First-principles data

Crystal, Symmetry, Functional, Result
NbSe2Cl2, C2/m, r2SCAN, maximum eigenvalue of the hole effective-mass tensor 6.04 mₑ; separation ΔE between the top valence band and the next lower band at the hole band edge 1.17 eV; closest approach in energy of the next band to the lowest conduction band in the vicinity of the CBM 1.03 eV; minimum energy spacing between the highest and second-highest valence bands near the band edge 0.96 eV; mean intralayer effective mass of holes with the r²SCAN functional 2.55 mₑ
CaLa2AlN, P4/mmm, r2SCAN, density ρ 4.66 g cm⁻³; formation energy ΔEcp relative to the most competing phases -27 meV atom⁻¹; crystal binding energy relative to isolated atoms 4.51 eV atom⁻¹; density of states at the Fermi level 0.33 per eV per atom
CsCu2I3, Cmcm, HSE06, ΔEf -0.83 eV atom⁻¹
BaSr3Cu8O16, Cmmm, PBEsol, ΔEf -1.30 eV atom⁻¹